Ca3As2P in P-62m, #189 was studied in r2SCAN+rVV10, where its net magnetic moment equals 0.00 μB/atom. Zn2SiO4-III was studied in r2SCAN+rVV10, where its net magnetic moment equals 0.00 μB/atom.